Relaxed structures from a DFT study of the reaction O-H* + Ta(OEt)5 → O-Ta(OEt)4* + EtOH (first ligand exchange) on α-cristobalite SiO2(101) with 4.9 single silanols per nm²

They can include metastable forms, forms that only their symmetry keeps from distorting, and reference structures, such as a clean host or a free molecule. Many lattices were held, and may come from another functional. Learned potentials proposed many of the starting structures, and made any amorphous part.

A slab (8 C, 35 H, 68 O, 32 Si and 1 Ta atoms), relaxed in r2SCAN+rVV10 with the first 40 atoms held:
144
Lattice="12.8567 0 0 -2.0524 12.6918 0 0 0 27.5" pbc="T T F"
H 7.08 2.814 6
H 3.353 5.987 6
H -0.375 9.16 6
H 8.755 12.333 6
H 1.73 0.184 6.474
H 10.859 3.357 6.474
H 7.132 6.53 6.474
H 3.405 9.703 6.474
O 5.86 1.102 7.332
O 2.133 4.275 7.332
O 11.262 7.448 7.332
O 7.535 10.621 7.332
Si 6.589 2.542 7.355
Si 2.862 5.715 7.355
Si -0.866 8.888 7.355
Si 8.264 12.061 7.355
Si 2.254 0.295 7.843
O 9.267 0.518 7.773
Si 11.383 3.467 7.843
O 5.539 3.691 7.773
Si 7.656 6.64 7.843
O 1.812 6.864 7.773
Si 3.929 9.813 7.843
O 10.941 10.037 7.773
O 0 2.816 7.898
O 9.129 5.989 7.898
O 5.402 9.162 7.898
O 1.675 12.335 7.898
Si 5.232 0.017 8.345
O 2.383 1.84 8.29
Si 1.505 3.19 8.345
O 11.512 5.013 8.29
Si 10.634 6.363 8.345
O 7.785 8.186 8.29
Si 6.907 9.536 8.345
O 4.058 11.358 8.29
O 7.806 2.577 8.414
O 4.078 5.75 8.414
O 0.351 8.923 8.414
O 9.481 12.096 8.414
Si 9.106 1.717 8.859
O 10.407 2.675 8.867
Si 5.378 4.892 8.853
O 6.681 5.848 8.865
Si 1.652 8.065 8.851
O 2.954 9.022 8.865
Si 10.782 11.238 8.854
O -0.776 12.197 8.865
O 5.217 0.683 9.812
O 1.509 3.846 9.814
O 10.65 6.995 9.83
O 6.931 10.196 9.817
O 1.466 7.473 10.342
O 8.927 1.144 10.366
O 5.192 4.323 10.356
O 10.604 10.657 10.353
O 0.046 2.196 11.248
Si 0.825 3.619 11.25
O 5.471 8.516 11.192
Si 4.549 0.466 11.264
O 9.189 5.342 11.264
Si 9.974 6.762 11.27
Si 6.254 9.932 11.25
O 1.702 11.748 11.256
O 3.562 1.692 11.619
O -0.198 4.83 11.569
O 8.956 7.975 11.591
O 5.215 11.119 11.604
Si 9.384 1.348 11.912
Si 5.647 4.552 11.894
Si 1.931 7.727 11.873
Si 11.077 10.879 11.89
O 3.404 7.119 12.148
O 10.862 0.769 12.192
O 7.112 3.933 12.173
O 2.051 9.298 12.201
O -0.315 10.275 12.172
O -1.678 12.451 12.247
O 5.768 0.483 12.332
O 9.469 2.914 12.296
O 5.785 6.121 12.251
Si 12.418 1.145 12.393
O 1.983 3.675 12.371
Si 8.661 4.306 12.402
O 11.126 6.801 12.408
Si 4.954 7.499 12.352
O 7.409 9.959 12.383
Si 1.24 10.687 12.405
Si -0.397 5.942 12.734
Si 8.736 9.102 12.736
Si 4.982 12.268 12.715
Si 3.296 2.814 12.769
O 0.871 6.944 12.82
O 10.004 10.101 12.829
O 8.336 0.528 12.85
O 4.582 3.803 12.85
O 5.207 8.222 13.793
O 1.567 11.326 13.832
O -0.161 1.813 13.855
O 8.895 4.989 13.867
H 0.77 1.821 14.138
H 6.116 8.199 14.126
O 4.594 11.513 14.14
O 2.907 2.156 14.189
H 9.807 4.956 14.191
O -0.721 5.212 14.156
O 8.39 8.386 14.161
H 4.754 10.552 14.185
H -0.315 4.352 14.318
H 8.752 7.505 14.313
H 6.287 2.129 14.379
H 3.625 1.608 14.621
H 1.426 8.718 14.828
H 2.933 7.79 14.904
O 4.914 0.806 15.146
H -0.457 12.304 15.109
H -0.636 9.823 15.201
C 6.007 1.7 15.35
C 2.333 8.546 15.423
O 3.1 9.738 15.49
Ta 2.578 11.595 15.529
H 6.858 1.123 15.732
H 10.704 10.577 15.706
H 4.77 3.361 15.951
C -1.102 10.439 15.975
C -0.415 11.782 16.073
C 5.625 2.792 16.324
H 6.463 3.483 16.456
O 0.952 11.633 16.457
H 6.406 11.638 16.531
H 1.364 7.154 16.748
C 1.96 8.069 16.811
H -0.892 12.415 16.829
H -1.052 9.905 16.927
O 3.768 11.783 17.004
H 5.368 2.362 17.295
H 1.373 8.83 17.332
H 2.857 7.862 17.4
H 4.697 10.006 17.384
C 6.101 11.646 17.581
C 4.717 11.047 17.737
H 6.115 12.68 17.935
H 6.832 11.073 18.157
H 4.412 11.054 18.791

A slab (8 C, 35 H, 68 O, 32 Si and 1 Ta atoms), relaxed in r2SCAN+rVV10 with the first 40 atoms held:
144
Lattice="12.8567 0 0 -2.0524 12.6918 0 0 0 27.5" pbc="T T F"
H 7.08 2.814 6
H 3.353 5.987 6
H -0.375 9.16 6
H 8.755 12.333 6
H 1.73 0.184 6.474
H 10.859 3.357 6.474
H 7.132 6.53 6.474
H 3.405 9.703 6.474
O 5.86 1.102 7.332
O 2.133 4.275 7.332
O 11.262 7.448 7.332
O 7.535 10.621 7.332
Si 6.589 2.542 7.355
Si 2.862 5.715 7.355
Si -0.866 8.888 7.355
Si 8.264 12.061 7.355
Si 2.254 0.295 7.843
O 9.267 0.518 7.773
Si 11.383 3.467 7.843
O 5.539 3.691 7.773
Si 7.656 6.64 7.843
O 1.812 6.864 7.773
Si 3.929 9.813 7.843
O 10.941 10.037 7.773
O 0 2.816 7.898
O 9.129 5.989 7.898
O 5.402 9.162 7.898
O 1.675 12.335 7.898
Si 5.232 0.017 8.345
O 2.383 1.84 8.29
Si 1.505 3.19 8.345
O 11.512 5.013 8.29
Si 10.634 6.363 8.345
O 7.785 8.186 8.29
Si 6.907 9.536 8.345
O 4.058 11.358 8.29
O 7.806 2.577 8.414
O 4.078 5.75 8.414
O 0.351 8.923 8.414
O 9.481 12.096 8.414
Si 1.645 8.063 8.844
Si 9.106 1.718 8.856
O 10.408 2.675 8.867
Si 5.377 4.896 8.86
O 6.684 5.845 8.864
O 2.952 9.016 8.868
Si 10.785 11.239 8.852
O -0.775 12.2 8.864
O 5.238 0.671 9.819
O 1.531 3.841 9.818
O 10.631 6.994 9.832
O 6.958 10.163 9.83
O 1.39 7.45 10.313
O 8.927 1.14 10.361
O 5.18 4.373 10.38
O 10.632 10.656 10.351
O 0.044 2.188 11.216
Si 0.841 3.599 11.249
O 5.501 8.472 11.215
O 1.737 11.706 11.244
Si 4.569 0.431 11.264
O 9.193 5.347 11.292
Si 9.978 6.767 11.288
Si 6.289 9.884 11.266
O 3.578 1.65 11.622
O -0.179 4.806 11.575
O 8.972 7.982 11.637
O 5.254 11.095 11.573
Si 1.91 7.667 11.827
Si 9.394 1.349 11.901
Si 5.633 4.575 11.926
Si -1.748 10.895 11.883
O 3.377 7.019 11.994
O 10.872 0.765 12.176
O 7.098 3.941 12.163
O 2.072 9.233 12.16
O -0.287 10.279 12.182
O -1.639 12.47 12.223
O 9.458 2.911 12.291
O 5.773 0.435 12.354
Si 12.427 1.145 12.37
O 1.987 3.611 12.388
Si 8.647 4.304 12.414
O 5.747 6.127 12.372
O 11.151 6.786 12.402
Si 4.878 7.495 12.362
O 7.421 9.919 12.42
Si 1.284 10.627 12.379
Si -0.391 5.913 12.741
Si 5.017 12.242 12.677
O 8.353 0.515 12.839
Si 3.313 2.767 12.774
O 0.883 6.91 12.825
Si 8.79 9.118 12.788
O 10.025 10.158 12.826
O 4.582 3.771 12.861
O -0.161 1.823 13.831
O 4.987 8.283 13.769
O 1.684 11.227 13.811
O 8.831 4.952 13.894
H 0.766 1.812 14.124
O 4.659 11.445 14.096
O 2.946 2.077 14.19
H 9.739 5.086 14.197
O -0.699 5.177 14.16
H 4.185 8.644 14.246
H 5.093 10.578 14.174
H -0.391 4.267 14.26
O 8.703 8.475 14.27
H 8.177 7.677 14.375
H 6.095 2.077 14.535
H 3.61 1.465 14.601
H -0.754 11.96 14.933
H -0.776 10.196 15.092
O 3.178 9.409 15.25
O 4.885 0.589 15.269
H 1.73 7.144 15.254
C 5.911 1.557 15.484
Ta 2.711 11.346 15.477
C -0.97 11.135 15.616
H 6.829 1.034 15.772
H 10.824 11.166 15.871
H 6.555 12.151 15.962
C 1.759 7.688 16.2
H 0.893 8.356 16.235
H 4.579 3.06 16.274
H 3.913 7.804 16.305
C 3.045 8.475 16.332
H 5.488 9.938 16.464
C 5.498 2.54 16.558
O 1.254 11.189 16.609
H 6.285 3.286 16.698
O 4.078 11.391 16.813
C -0.139 11.241 16.875
H 1.671 6.966 17.017
C 6.459 11.796 16.99
C 5.32 10.805 17.122
H 3.075 9.014 17.288
H 7.401 11.321 17.276
H -0.333 12.184 17.4
H 5.332 2.022 17.506
H -0.364 10.421 17.566
H 6.294 12.658 17.642
H 5.269 10.424 18.151

A slab (8 C, 35 H, 68 O, 32 Si and 1 Ta atoms), relaxed in r2SCAN+rVV10 with the first 40 atoms held:
144
Lattice="12.8567 0 0 -2.0524 12.6918 0 0 0 27.5" pbc="T T F"
H 7.08 2.814 6
H 3.353 5.987 6
H -0.375 9.16 6
H 8.755 12.333 6
H 1.73 0.184 6.474
H 10.859 3.357 6.474
H 7.132 6.53 6.474
H 3.405 9.703 6.474
O 5.86 1.102 7.332
O 2.133 4.275 7.332
O 11.262 7.448 7.332
O 7.535 10.621 7.332
Si 6.589 2.542 7.355
Si 2.862 5.715 7.355
Si -0.866 8.888 7.355
Si 8.264 12.061 7.355
Si 2.254 0.295 7.843
O 9.267 0.518 7.773
Si 11.383 3.467 7.843
O 5.539 3.691 7.773
Si 7.656 6.64 7.843
O 1.812 6.864 7.773
Si 3.929 9.813 7.843
O 10.941 10.037 7.773
O 0 2.816 7.898
O 9.129 5.989 7.898
O 5.402 9.162 7.898
O 1.675 12.335 7.898
Si 5.232 0.017 8.345
O 2.383 1.84 8.29
Si 1.505 3.19 8.345
O 11.512 5.013 8.29
Si 10.634 6.363 8.345
O 7.785 8.186 8.29
Si 6.907 9.536 8.345
O 4.058 11.358 8.29
O 7.806 2.577 8.414
O 4.078 5.75 8.414
O 0.351 8.923 8.414
O 9.481 12.096 8.414
Si 9.105 1.718 8.859
O 10.407 2.675 8.867
Si 5.379 4.893 8.853
O 6.681 5.848 8.865
Si 1.652 8.065 8.851
O 2.954 9.022 8.865
Si 10.782 11.238 8.855
O -0.776 12.197 8.865
O 5.215 0.68 9.813
O 1.511 3.843 9.816
O 10.649 6.995 9.83
O 6.935 10.197 9.816
O 1.464 7.476 10.342
O 8.92 1.145 10.365
O 5.193 4.325 10.356
O 10.607 10.656 10.355
O 0.041 2.195 11.245
O 5.47 8.518 11.189
Si 6.254 9.934 11.247
Si 4.546 0.467 11.266
Si 0.824 3.616 11.251
O 9.187 5.343 11.264
Si 9.972 6.762 11.27
O 1.699 11.751 11.266
O 3.562 1.697 11.615
O -0.198 4.829 11.568
O 8.956 7.976 11.591
O 5.215 11.123 11.591
Si 9.378 1.347 11.91
Si 5.646 4.556 11.895
Si 1.929 7.729 11.874
Si 11.075 10.879 11.893
O 3.402 7.12 12.144
O 10.855 0.765 12.183
O 7.11 3.936 12.177
O 2.048 9.298 12.206
O -0.317 10.279 12.184
O -1.683 12.452 12.248
O 5.765 0.485 12.334
O 9.466 2.912 12.296
O 5.784 6.125 12.252
Si 12.41 1.144 12.389
O 1.977 3.669 12.377
Si 8.66 4.306 12.403
O 11.125 6.799 12.408
Si 4.952 7.503 12.35
O 7.407 9.962 12.382
Si 1.239 10.688 12.416
Si -0.397 5.94 12.733
Si 8.733 9.103 12.737
Si 4.98 12.267 12.707
O 8.332 0.526 12.85
Si 3.297 2.814 12.77
O 4.578 3.809 12.849
O 0.87 6.942 12.819
O 10.002 10.1 12.833
O 5.202 8.229 13.789
O 1.572 11.322 13.845
O -0.179 1.813 13.851
O 8.898 4.99 13.867
H 6.111 8.205 14.125
O 4.589 11.497 14.123
H 0.746 1.795 14.151
O 2.924 2.15 14.19
H 9.812 4.96 14.188
O -0.721 5.208 14.154
O 8.379 8.382 14.157
H 4.756 10.536 14.16
H -0.318 4.346 14.311
H 8.738 7.499 14.307
H 6.292 2.129 14.387
H 3.645 1.599 14.615
H 2.834 7.809 14.808
H 1.356 8.786 14.877
H -0.523 11.609 15.124
O 4.924 0.803 15.159
C 6.009 1.706 15.36
C 2.294 8.554 15.402
O 3.104 9.715 15.486
Ta 2.61 11.582 15.528
H 6.863 1.138 15.75
H 4.771 3.38 15.934
C -0.381 11.684 16.21
H 1.635 1.143 16.309
C 5.617 2.806 16.321
H 6.437 11.463 16.286
H 0.048 0.37 16.492
H 6.458 3.492 16.461
O 1.01 11.597 16.495
C 1.109 0.29 16.746
H 1.36 7.12 16.706
H -0.867 10.82 16.679
C 1.993 8.009 16.783
O 3.85 11.759 16.963
H 5.344 2.385 17.292
H 2.916 7.734 17.298
H 4.726 9.954 17.338
H 1.47 8.758 17.385
C 6.216 11.525 17.355
C 4.822 11.005 17.645
H 6.312 12.568 17.666
H 1.215 0.34 17.831
H 6.961 10.934 17.895
H 4.607 11.065 18.72

A slab (8 C, 35 H, 68 O, 32 Si and 1 Ta atoms), relaxed in r2SCAN+rVV10 with the first 40 atoms held:
144
Lattice="12.8567 0 0 -2.0524 12.6918 0 0 0 27.5" pbc="T T F"
H 7.08 2.814 6
H 3.353 5.987 6
H -0.375 9.16 6
H 8.755 12.333 6
H 1.73 0.184 6.474
H 10.859 3.357 6.474
H 7.132 6.53 6.474
H 3.405 9.703 6.474
O 5.86 1.102 7.332
O 2.133 4.275 7.332
O 11.262 7.448 7.332
O 7.535 10.621 7.332
Si 6.589 2.542 7.355
Si 2.862 5.715 7.355
Si -0.866 8.888 7.355
Si 8.264 12.061 7.355
Si 2.254 0.294 7.843
O 9.266 0.518 7.774
Si 11.383 3.467 7.843
O 5.539 3.691 7.774
Si 7.656 6.64 7.843
O 1.812 6.864 7.774
Si 3.929 9.813 7.843
O 10.942 10.037 7.774
O 0 2.816 7.898
O 9.129 5.989 7.898
O 5.402 9.162 7.898
O 1.675 12.335 7.898
Si 5.232 0.017 8.345
O 2.383 1.84 8.29
Si 1.505 3.19 8.345
O 11.512 5.013 8.29
Si 10.634 6.363 8.345
O 7.785 8.186 8.29
Si 6.907 9.536 8.345
O 4.058 11.358 8.29
O 7.806 2.577 8.414
O 4.078 5.75 8.414
O 0.351 8.923 8.414
O 9.48 12.096 8.414
Si 1.651 8.064 8.846
Si 9.106 1.718 8.857
O 10.408 2.675 8.865
Si 5.377 4.892 8.854
O 6.681 5.847 8.866
O 2.952 9.022 8.869
Si 10.782 11.241 8.851
O -0.771 12.194 8.868
O 5.231 0.7 9.799
O 1.549 3.838 9.822
O 10.635 6.995 9.833
O 6.917 10.154 9.834
O 1.44 7.472 10.334
O 8.935 1.134 10.355
O 5.174 4.321 10.352
O 10.61 10.675 10.356
O 0.092 2.171 11.217
Si 4.618 0.469 11.263
Si 0.877 3.588 11.261
O 9.187 5.376 11.312
Si 9.989 6.783 11.298
O 5.471 8.544 11.34
Si 6.277 9.948 11.301
O 1.845 11.702 11.276
O 3.562 1.631 11.625
O -0.146 4.793 11.591
O 9.004 8.013 11.646
O 5.274 11.18 11.604
Si 9.425 1.363 11.886
Si 5.668 4.526 11.883
Si 1.951 7.662 11.855
Si -1.752 10.897 11.881
O 10.902 0.756 12.137
O 7.128 3.875 12.098
O 3.415 7.033 12.074
O -0.27 10.28 12.118
O 9.533 2.935 12.234
O 2.093 9.234 12.222
O 5.833 0.548 12.313
O 5.807 6.089 12.266
Si 1.288 10.619 12.326
O -1.615 12.461 12.264
Si 12.446 1.142 12.369
O 2.014 3.594 12.411
Si 8.659 4.286 12.396
O 11.176 6.781 12.399
Si 4.946 7.447 12.42
O 7.466 9.988 12.395
Si -0.368 5.907 12.748
Si 5.043 12.316 12.738
Si 3.346 2.751 12.788
O 4.618 3.753 12.845
O 0.901 6.913 12.831
Si 8.791 9.146 12.794
O 8.398 0.581 12.86
O 10.077 10.131 12.857
O -0.177 1.838 13.829
O 1.58 11.274 13.819
O 8.769 4.874 13.903
O 5.17 7.984 13.929
H 0.741 1.839 14.143
O 4.656 11.619 14.13
O 3.02 2.063 14.214
H -0.422 4.25 14.247
H 9.642 5.134 14.221
O -0.657 5.184 14.176
H 6.183 2.011 14.349
O 8.625 8.507 14.271
H 4.564 8.64 14.337
H 7.779 8.081 14.452
H 0.899 11.147 14.497
H 3.71 1.51 14.668
H 2.483 7.686 14.847
H -0.456 12.579 15.185
O 3.312 9.509 15.301
O 5.012 0.694 15.43
C 6.051 1.688 15.389
H 6.653 10.573 15.496
Ta 3.335 11.441 15.549
C 2.404 8.46 15.619
H 1.381 8.859 15.592
H 6.998 1.242 15.719
H 4.756 3.326 15.929
H -1.017 11.15 16.093
H 6.479 3.622 16.205
C -0.627 12.168 16.186
C 5.689 2.867 16.263
O 1.631 11.341 16.449
C 6.858 10.93 16.508
H 7.135 11.986 16.45
H 0.652 0.091 16.654
H 7.71 10.368 16.899
H 3.722 7.47 17.004
C 2.709 7.88 16.982
O 4.54 11.501 16.967
C 0.648 12.192 17.007
H 3.105 0.52 17.061
H 2.007 7.073 17.21
H 5.577 2.558 17.305
H 5.359 9.682 17.443
C 5.661 10.736 17.412
H 2.619 8.648 17.754
H 0.45 11.848 18.029
H 5.878 11.062 18.434

A slab (8 C, 35 H, 68 O, 32 Si and 1 Ta atoms), relaxed in r2SCAN+rVV10 with the first 40 atoms held:
144
Lattice="12.8567 0 0 -2.0524 12.6918 0 0 0 27.5" pbc="T T F"
H 7.08 2.814 6
H 3.353 5.987 6
H -0.375 9.16 6
H 8.755 12.333 6
H 1.73 0.184 6.474
H 10.859 3.357 6.474
H 7.132 6.53 6.474
H 3.405 9.703 6.474
O 5.86 1.102 7.332
O 2.133 4.275 7.332
O 11.262 7.448 7.332
O 7.535 10.621 7.332
Si 6.589 2.542 7.355
Si 2.862 5.715 7.355
Si -0.866 8.888 7.355
Si 8.264 12.061 7.355
Si 2.254 0.295 7.843
O 9.267 0.518 7.773
Si 11.383 3.467 7.843
O 5.539 3.691 7.773
Si 7.656 6.64 7.843
O 1.812 6.864 7.773
Si 3.929 9.813 7.843
O 10.941 10.037 7.773
O 0 2.816 7.898
O 9.129 5.989 7.898
O 5.402 9.162 7.898
O 1.675 12.335 7.898
Si 5.232 0.017 8.345
O 2.383 1.84 8.29
Si 1.505 3.19 8.345
O 11.512 5.013 8.29
Si 10.634 6.363 8.345
O 7.785 8.186 8.29
Si 6.907 9.536 8.345
O 4.058 11.358 8.29
O 7.806 2.577 8.414
O 4.078 5.75 8.414
O 0.351 8.923 8.414
O 9.481 12.096 8.414
Si 10.777 11.238 8.846
Si 9.108 1.719 8.852
O 10.408 2.677 8.865
Si 5.379 4.895 8.854
O 6.683 5.848 8.866
Si 1.646 8.066 8.852
O 2.956 9.014 8.868
O -0.773 12.189 8.867
O 5.252 0.638 9.834
O 1.555 3.816 9.832
O 10.657 6.995 9.829
O 6.951 10.154 9.834
O 8.934 1.134 10.348
O 1.406 7.505 10.349
O 10.532 10.657 10.329
O 5.19 4.352 10.365
O 0.122 2.111 11.22
Si 4.631 0.357 11.297
Si 0.901 3.529 11.275
O 9.247 5.309 11.265
Si 10.023 6.731 11.285
O 5.515 8.483 11.269
Si 6.319 9.892 11.291
O 1.815 11.622 11.271
O -0.129 4.722 11.623
O 5.297 11.09 11.639
O 3.609 1.555 11.662
O 8.998 7.922 11.65
Si 11.101 10.828 11.832
Si 9.438 1.329 11.875
Si 5.679 4.528 11.899
Si 1.937 7.651 11.87
O -0.292 10.162 11.922
O 3.414 7.01 11.979
O 10.912 0.713 12.108
O 7.153 3.903 12.109
O -1.603 12.386 12.238
O 9.54 2.892 12.27
O 2.073 9.196 12.337
O 5.82 0.386 12.39
Si 12.465 1.066 12.355
O 2.047 3.522 12.418
Si 8.699 4.266 12.382
O 5.779 6.077 12.363
O 11.204 6.736 12.389
Si 4.92 7.446 12.367
O 7.48 9.889 12.416
Si 1.21 10.572 12.356
O 8.402 0.546 12.835
Si 3.388 2.696 12.792
O 4.65 3.71 12.84
Si -0.351 5.854 12.76
O 0.932 6.837 12.847
Si 8.826 9.063 12.792
O 10.082 10.076 12.833
Si 5.086 12.219 12.783
O -0.174 1.74 13.827
O 1.232 11.267 13.811
O 8.847 4.912 13.87
O 5.032 8.104 13.854
H 4.895 9.059 13.924
H 0.718 1.648 14.194
H 6.396 2.256 14.192
H 9.75 5.047 14.19
O -0.697 5.14 14.184
O 4.885 11.504 14.204
O 3.101 2.051 14.252
H -0.384 4.235 14.303
O 8.724 8.418 14.274
H 8.176 7.633 14.371
H 1.78 10.893 14.526
H 3.776 1.47 14.639
H 6.806 10.265 15.005
H 7.607 12.624 14.997
H 8.955 11.5 15.207
C 6.424 2.023 15.261
O 5.618 0.848 15.474
H 7.471 1.8 15.518
H 3.082 8.451 15.721
C 8.048 11.891 15.677
H 4.877 3.413 15.812
H 6.524 4.062 15.89
O 2.841 10.489 15.857
C 7.082 10.759 15.94
Ta 4.185 11.819 16.039
C 5.908 3.179 16.084
H 1.472 9.019 16.204
C 2.547 9.171 16.35
H 7.527 10.009 16.603
O 5.899 11.23 16.594
H 8.329 12.391 16.607
H 5.949 2.947 17.151
C 2.927 9.024 17.805
H 4.002 9.178 17.944
O 3.925 12.212 17.883
H 2.681 8.016 18.147
H 2.391 9.747 18.423
H 7.652 1.409 18.802
H 5.506 11.617 19.023
C 4.593 12.222 19.12
C 6.985 0.947 19.536
H 6.08 1.554 19.613
H 3.943 11.745 19.864
H 7.489 0.948 20.506
